DFT results

zinc-blende SZn (F-43m), Pt in an interstitial position by DFT-r2SCAN -> Bader charge on Pt for defect charge state q = +2 0.15 e, Bader charge on Pt for defect charge state q = +1 -0.13 e, Bader charge on Pt for defect charge state q = 0 -0.32 e
HfO4Si (I41/amd), substitutional Pt impurity at the Si site by DFT-r2SCAN (remark: this charge state isn't settled) -> Bader charge on Pt for defect charge state q = +2 1.90 e
indium aluminum phosphide InAl3P4 (P-43m), substitutional Pt impurity at the Al site, chemically ordered alloy by DFT-r2SCAN -> Bader charge on Pt for defect charge state q = +2 -0.23 e, Bader charge on Pt for defect charge state q = +1 -0.24 e, Bader charge on Pt for defect charge state q = 0 -0.25 e, Bader charge on Pt for defect charge state q = -2 -0.39 e
MgZn3Se4 (P-43m), Pt on Zn's site, an ordered alloy by DFT-r2SCAN -> Bader charge on Pt for defect charge state q = 0 0.09 e, Bader charge on Pt for defect charge state q = -1 -0.19 e, Bader charge on Pt for defect charge state q = -2 -0.50 e
Aurivillius-phase SrBi2Ta2O9 (Cmc21), Pt on Sr's site by DFT-r2SCAN -> Bader charge on Pt for defect charge state q = +4 1.59 e, Bader charge on Pt for defect charge state q = +2 1.53 e, Bader charge on Pt for defect charge state q = 0 0.79 e, Bader charge on Pt for defect charge state q = -2 0.00 e